Calculated properties

- anti-rutile dititanium nitride, hafnium at the titanium position, 25% Hf substitution: HSE near-Fermi-level density of states (DOS, window half-width ≈ 0.4 eV) 0.349 states/eV per atom
- Ag₁₀BaZn₂ [P1̄], neutral silver-site vacancy (site 5 of 6), cell size N_atoms = 26: GGA-PBEsol near-Fermi-level density of states (DOS, window half-width ≈ 0.4 eV) 0.331 states/eV per atom
- Sn2GeSi [Cm], neutral Ge-on-Si antisite (site 1 of 3), 24-atom cell: HSE (remark: doubtful: the average over energy may be far from the value at the Fermi level itself, and can even change the other way) near-Fermi-level density of states (DOS, window half-width ≈ 0.4 eV) 0.019 states/eV per atom
- MnCoGe [P63/mmc], Ru substituting for Co, 1 in 12: HSEsol near-Fermi-level density of states (DOS, window half-width ≈ 0.4 eV) 0.279 states/eV per atom, spin polarization P close to the Fermi level 1.84 %, M_tot per cell 53.28 μB, maximum local spin moment 3.766 μB